First-principles data

WMn$_{3}$O$_{6}$ (R$\bar{3}$), ε_[11$\bar{2}$0] = -1.5%, uniaxial
functional: rSCAN
remark: not the ground state
net magnetic moment: 1.50 μB per atom

Mo4GaTe4Se4 (F-43m), -0.75% biaxial strain in the (001) plane
functional: PET-OMat-S (machine-learned potential)
energy relative to the unstrained cell: 1.006 meV/atom
mean in-plane stress, positive in tension: -0.921 GPa

AlHfS$_{2}$ (R$\bar{3}$m)
functional: MACE-MPA-0 (machine-learned potential)
shear modulus (Hill average): 36.53 GPa
Young's modulus (Hill average): 84.33 GPa
elastic constant C11: 119.6 GPa
elastic constant C12: 35.72 GPa
elastic constant C13: -17.98 GPa
elastic constant C33: 130.9 GPa

CdZnGeSe4 (I-4), -3% biaxial strain in the (001) plane
functional: DFT-HSE06
computed band gap: 1.88 eV

Hg$_{3}$Cd$_{3}$SSe$_{5}$ (P3m1)
functional: M06-SX
computed smallest direct gap: 0.732 eV
hole mass (harmonic mean over directions): 0.180 m_e

Sb2PTe3 (Cm)
functional: r2SCAN+D3(BJ)
formation energy: 0.04 eV per atom

Rb2CdPbTe4 (I-42m), on the lattice of Rb2CdGeTe4
functional: DFT-r2SCAN
bulk modulus: 21 GPa

C$_{2}$H$_{6}$N$_{10}$O$_{2}$ (P$\bar{1}$)
functional: HSEsol
computed band gap: 4.67 eV

ordered Cd$_{0.375}$Hg$_{0.125}$Zn$_{0.5}$S (R3m)
functional: Stillinger-Weber (force field)
bulk modulus: 81 GPa

CoAg (P21/m)
functional: DFT-PBEsol
formation energy: 0.40 eV per atom

La$_{2}$OSeF$_{2}$ (R$\bar{3}$m), external pressure of 16 GPa
functional: DFT-PBEsol
volume: 15.9 Å³ per atom

AuNb (P4/mmm)
functional: DFT-r2SCAN
volume: 17.4 Å³ per atom